At the HSE06 hybrid DFT level, interstitial H near the interface of SiO2 on the polar faces of 4H-SiC (4.1 Å into the amorphous SiO2 from interface 2, the C face, (000-1), of 4H-SiC against SiO2, bonded to 1 O at charge +1, bonded to 1 Si at charge -1) (remark: one site in one model) shows a net spin moment (charge state -1) of 0.00 μB, a length of the H atom's shortest bond, to Si (charge state -1) of 1.504 Å and an intrinsic atomic orbital (IAO) charge of the H atom (charge state -1) of -0.26 e.

At the HSE06 hybrid DFT level, an O vacancy near the interface of SiO2 on the polar faces of GaN (1.2 Å into the amorphous SiO2 from interface 1, the Ga face, (0001), of GaN against SiO2, at a site bonded to 1 Ga + 1 Si) (remark: one site in one model) shows a net spin moment (charge state +1) of 1 μB, a shortest distance across the vacancy, Si-Ga (charge state +1) of 4.28 Å and a largest Hirshfeld spin of one atom, on Ga (charge state +1) of 0.55 μB.

According to HSE06 hybrid DFT, an adatom of W on free-standing monolayer 2H-MoSe2 (remark: the same atoms are lower as another defect; the spin is unsure; may be a broken-symmetry spin state; such sites, shapes and spins missed their lab check) has a net spin moment (charge 0) of 0.0 μB.

At the HSE06 hybrid DFT level, an N dangling bond (backed by two Si) with added H near the interface of SiO2 on Si3N4 (6.6 Å deep in a-Si3N4, measured from interface 2) (remark: one site in one model) shows a net spin moment (charge state +2) of 0.00 μB.

According to HSE06 hybrid DFT, a Si vacancy near the interface of pseudomorphic Si0.75Ge0.25 on Si(001) (7.5 Å into the Si from interface 1, at a site bonded to 4 Si) (remark: one site in one model) has a net spin moment (charge state +2) of 0.00 μB and a shortest distance across the vacancy, Si-Si (charge state +2) of 3.88 Å.

At the HSE06 hybrid DFT level, V_O near the interfaces of a HfO2/SiO2 bilayer on Si(110) (amorphous HfO2 side of the first SiO2/HfO2 boundary, interface 2, depth 3.5 Å, site coordinated to 3 Hf) (remark: one site in one model; the defect moves or rebonds away from this site) shows a net spin moment (charge state +2) of 0.00 μB and a shortest distance across the vacancy, Hf-Hf (charge state +2) of 3.49 Å.

At the HSE06 hybrid DFT level, an O vacancy near the interface of amorphous SiO2 on amorphous InGaZnO4 (0.1 Å into the amorphous SiO2 from interface 2, at a site bonded to 2 In + 1 Si) (remark: one site in one model) shows a net spin moment (charge state +1) of 1 μB, a shortest distance across the vacancy, In-In (charge state +1) of 3.73 Å and a largest Hirshfeld spin of one atom, on Si (charge state +1) of 0.49 μB.

According to HSE06 hybrid DFT, Mo_i within the layer of freestanding monolayer MoS2 (2H phase) under a biaxial tensile strain of 4% (remark: such sites, shapes and spins missed their lab check) has a net spin moment (charge +1) of 1 μB and a net spin moment (charge 0) of 0.0 μB.

At the HSE06 hybrid DFT level, an O vacancy with added N near the interface of monoclinic HfO2(001) on amorphous SiO2 (0.2 Å from interface 1, on the monoclinic HfO2 side) (remark: one site in one model) shows a net spin moment (charge state -1) of 0.00 μB, a length of the N atom's shortest bond, to Si (charge state -1) of 1.67 Å and an intrinsic atomic orbital (IAO) charge of the N atom (charge state -1) of -1.03 e.

At the HSE06 hybrid DFT level, an O vacancy with added 2 H near the interface of amorphous Al2O3 on amorphous InGa3Zn2O8 (1.1 Å into the amorphous InGa3Zn2O8 from interface 1) (remark: one site in one model) shows a net spin moment (charge state +2) of 0.00 μB.

At the HSE06 hybrid DFT level, In on S's site in free-standing monolayer 2H-WS2 (remark: such sites, shapes and spins missed their lab check) shows a net spin moment (charge +1) of 0.0 μB, a distance from the In atom to its nearest neighbour, W (charge +1) of 3.62 Å, a Bader charge of the In atom (charge +1) of 0.69 e, a net spin moment (charge 0) of 1 μB, a distance from the In atom to its nearest neighbour, W (charge 0) of 3.42 Å and a Bader charge of the In atom (charge 0) of 0.58 e.

According to HSE06 hybrid DFT, interstitial H near the interface of Hf0.5Zr0.5O2/SiO2 on Si(001) (4.8 Å into the amorphous Hf0.5Zr0.5O2 from interface 2, the first interface of SiO2 with Hf0.5Zr0.5O2, bonded to 1 O at charge +1, bonded to 1 Hf + 2 Zr at charge -1) (remark: one site in one model; the H stays a proton, with its electrons on the stack's own atoms) has a net spin moment (charge state 0) of 1 μB, a length of the H atom's shortest bond, to O (charge state 0) of 0.982 Å, an intrinsic atomic orbital (IAO) charge of the H atom (charge state 0) of 0.38 e and a largest Hirshfeld spin of one atom, on Zr (charge state 0) of 0.53 μB.

At the HSE06 hybrid DFT level, substitutional Ni on the Se site in freestanding InSe monolayer (remark: the same atoms are lower as another defect; such sites, shapes and spins missed their lab check) shows a net spin moment (charge -1) of 1 μB, a distance from the Ni atom to its nearest neighbour, In (charge -1) of 2.52 Å and a Bader charge of the Ni atom (charge -1) of -0.12 e.

At the HSE06 hybrid DFT level, a-Al2O3/a-InGaZn4O7 interface with a nearby oxygen vacancy (within a-InGaZn4O7, 2.2 Å beyond interface 1, first shell of 4 Zn) (remark: one site in one model) shows a net spin moment (charge state 0) of 0.00 μB and a shortest distance across the vacancy, Zn-Zn (charge state 0) of 2.61 Å.

At the HSE06 hybrid DFT level, aluminum on the gallium site with added fluorine near the interface of a-Al2O3 on a-InGaZnO4 (2.2 Å deep in a-InGaZnO4, measured from interface 1) (remark: one site in one model) shows a net spin moment (charge state +1) of 0.00 μB.

At the HSE06 hybrid DFT level, Si-for-Se substitution in a freestanding 2H-phase WSe2 monolayer (remark: such sites, shapes and spins missed their lab check) shows a net spin moment (charge -2) of 0.0 μB, a distance from the Si atom to its nearest neighbour, W (charge -2) of 2.55 Å and a Bader charge of the Si atom (charge -2) of 0.02 e.

At the HSE06 hybrid DFT level, an O vacancy with added N near the interface of amorphous HfO2 on amorphous In3GaZn2O8 (0.0 Å into the amorphous HfO2 from interface 2) (remark: one site in one model) shows a net spin moment (charge state +2) of 1 μB, a length of the N atom's shortest bond, to O (charge state +2) of 1.329 Å, an intrinsic atomic orbital (IAO) charge of the N atom (charge state +2) of -0.34 e and a largest Hirshfeld spin of one atom, on N (charge state +2) of 0.58 μB.

According to HSE06 hybrid DFT, a Si dangling bond (backed by two N and one O) with added Cl near the interface of Si4O5N2 on Si(001) (1.9 Å deep in a-Si4O5N2, measured from interface 1) (remark: one site in one model) has a net spin moment (charge state 0) of 0.00 μB, a length of the Cl atom's shortest bond, to Si (charge state 0) of 2.035 Å and an intrinsic atomic orbital (IAO) charge of the Cl atom (charge state 0) of -0.27 e.

According to HSE06 hybrid DFT, V_O with added H near the a-HfO2/a-InGa3Zn2O8 interface (1.4 Å deep in a-InGa3Zn2O8, measured from interface 1) (remark: one site in one model; the passivant doesn't stay bonded at the defect) has a net spin moment (charge state +1) of 0.00 μB, a length of the H atom's shortest bond, to O (charge state +1) of 0.969 Å and an intrinsic atomic orbital (IAO) charge of the H atom (charge state +1) of 0.36 e.

At the HSE06 hybrid DFT level, Hf-site Mo in free-standing 1T-HfSe2 single layer (remark: such sites, shapes and spins missed their lab check) shows a net spin moment (charge +2) of 0.0 μB, a distance from the Mo atom to its nearest neighbour, Se (charge +2) of 2.38 Å, a Bader charge of the Mo atom (charge +2) of 1.39 e, a net spin moment (charge -1) of 3 μB, a distance from the Mo atom to its nearest neighbour, Se (charge -1) of 2.66 Å and a Bader charge of the Mo atom (charge -1) of 1.21 e.

According to HSE06 hybrid DFT, an O vacancy near the interface of amorphous Al2O3 on amorphous SiO2 (4.7 Å into the amorphous SiO2 from interface 1, at a site bonded to 2 Si) (remark: one site in one model) has a net spin moment (charge state +2) of 0.00 μB and a shortest distance across the vacancy, Si-Si (charge state +2) of 5.67 Å.

According to HSE06 hybrid DFT, V_O with added N near the a-HfO2/a-InGaZn4O7 interface (6.7 Å deep in a-InGaZn4O7, measured from interface 1) (remark: one site in one model) has a net spin moment (charge state 0) of 1 μB, a length of the N atom's shortest bond, to Ga (charge state 0) of 1.9 Å, an intrinsic atomic orbital (IAO) charge of the N atom (charge state 0) of -0.84 e and a largest Hirshfeld spin of one atom, on N (charge state 0) of 0.74 μB.

At the HSE06 hybrid DFT level, an O vacancy near the SiO2/Si0.5Ge0.5(001) interface, with Si0.5Ge0.5 strained to Si (within a-SiO2, 2.7 Å beyond interface 1, first shell of 2 Si) (remark: one site in one model) shows a net spin moment (charge state +2) of 0.00 μB and a shortest distance across the vacancy, Si-Si (charge state +2) of 5.03 Å.

According to HSE06 hybrid DFT, an O dangling bond (backed by one Si) with added H near the interface of SiO2 on Si(001) (4.0 Å deep in a-SiO2, measured from interface 1) (remark: one site in one model) has a net spin moment (charge state 0) of 0.00 μB.